First-principles data

otherwise Cl-covered Ge(001) with a (2×1) reconstruction, reaction GeCl4(g) → GeCl3* + Cl* (dissociative adsorption) at the two atoms of one dimer (bare Ge and bare Ge), surface supercell of 2.56 nm²; transition-state theory on rev-vdW-DF2//r2SCAN+rVV10 (remark: r2SCAN+rVV10 missed its lab check on barriers); log10(rate/s⁻¹) per free site from the gas at 1 Torr, 300 °C 1.1; log10(rate/s⁻¹) per free site from the gas at 1 Torr, 400 °C 1.2; log10(rate/s⁻¹) per free site from the gas at 1 Torr, 500 °C 1.2; log10 of the rate coefficient in s⁻¹ for crossing the barrier out of the adsorbed state at 300 °C 7.5; log10 of the rate coefficient in s⁻¹ for crossing the barrier out of the adsorbed state at 400 °C 8.2; log10 of the rate coefficient in s⁻¹ for crossing the barrier out of the adsorbed state at 500 °C 8.7
α-cristobalite SiO2(101) with 4.9 single silanols per nm², reaction Ga-O-H* + AlMe3 → Ga-O-AlMe2* + CH4 (next cycle's ligand exchange; following O-H* + GaMe3 → O-GaMe2* + CH4 and then O-GaMe2* + H2O → O-GaMe(OH)* + CH4 and then O-GaMe(OH)* + H2O → O-Ga(OH)2* + CH4; the grafted Ga is bonded to one O and one OH of the surface), 1.63 nm² cell; transition-state theory on RPBE//r2SCAN+rVV10 (remark: r2SCAN+rVV10 missed its lab check on barriers; the starting surface has a lower form); log10(r/s⁻¹) per free site from the gas at 1 Torr and 300 °C -1.1; log10(r/s⁻¹) per free site from the gas at 1 Torr and 400 °C -1.0; common logarithm of the rate coefficient in s⁻¹ for reaction from the adsorbed state at T = 100 °C 5.5; common logarithm of the rate coefficient in s⁻¹ for reaction from the adsorbed state at T = 200 °C 7.1; common logarithm of the rate coefficient in s⁻¹ for reaction from the adsorbed state at T = 300 °C 8.1; common logarithm of the rate coefficient in s⁻¹ for reaction from the adsorbed state at T = 400 °C 8.8
β-Si3N4(0001) with surface group densities of 6.0 nm⁻² for NH2 and 6.0 nm⁻² for NH, etch step (*N)SnF3 + HCl(g) → *NH + SnClF3(g) (HCl breaking the last Sn-N back bond; once the site has reacted with 2 HF; Sn in place of the reacting Si atom; the site also has a dative bond to *NH; the site also has a dative bond to *NH2), in-plane cell area of 1.50 nm²; transition-state theory on r2SCAN+rVV10 (remark: this method missed its lab check on barriers; a higher saddle may lie on the way; the products lie above the transition state; the saddle covers only a later part of the step); log10(r/s⁻¹) for barrier crossing per vacant site from the gas at 1 Torr and 250 °C -0.9; log10(r/s⁻¹) for barrier crossing per vacant site from the gas at 1 Torr and 600 °C 0.3
Si(111), with one OH on each top Si atom, reaction O-H* + AlMe3 → O-AlMe2* + CH4 (first ligand exchange), simulation cell of area 1.15 nm²; transition-state theory on RPBE//r2SCAN+rVV10 (remark: r2SCAN+rVV10 missed its lab check on barriers); log10(r/s⁻¹) per free site from the gas at 1 Torr and 300 °C -3.6; log10(r/s⁻¹) per free site from the gas at 1 Torr and 400 °C -3.2